First-principles data

Cu2InAlO4 (C2/m), -1% uniaxial strain along [100] by GGA-PBEsol -> longest Al bond length in the first coordination shell 1.971 Å
Ga5AlN6 (Cm), +1.5% biaxial strain in the (100) plane by GGA-PBE -> longest Al bond length in the first coordination shell 1.935 Å, ε$_⊥$ (normal to the (100) plane) -0.854 %
monoclinic GaAlO$_3$ (C2/m), -2% equibiaxial strain in (001) by GGA-PBEsol -> longest Al bond length in the first coordination shell 1.793 Å, ε$_⊥$ (normal to the (001) plane) 1.299 %
Ga$_2$Al$_2$SbAs$_3$ (Fmm2) by GGA-PBEsol -> longest Al bond length in the first coordination shell 2.627 Å
La2GaAlO6 (C2/m), +0.5% biaxial strain in the (001) plane by DFT-LDA -> longest Al bond length in the first coordination shell 1.890 Å, ε$_⊥$ (normal to the (001) plane) -0.315 %
ScLuAl$_2$O$_6$ (P2$_1$/c), pressurized to 3 GPa by r2SCAN meta-GGA -> longest Al bond length in the first coordination shell 1.862 Å, volume change -1.931 %
RhCuAl$_4$ (Cmmm), pressurized to 5 GPa by r2SCAN meta-GGA -> longest Al bond length in the first coordination shell 2.955 Å, volume change -3.830 %
theta-alumina (C2/m), -3% equibiaxial strain in (001) by GGA-PBEsol -> longest Al bond length in the first coordination shell 1.947 Å, ε$_⊥$ (normal to the (001) plane) 2.051 %